Calculated properties

[r2SCAN's bands with HSE06's correction to the gap (without spin-orbit coupling)] tetragonal GaZnBS4 (I-4, #82), temperature: 300, doping: 19: calculated bandgap used in the calculation (negative if the bands overlap) = 3.74 eV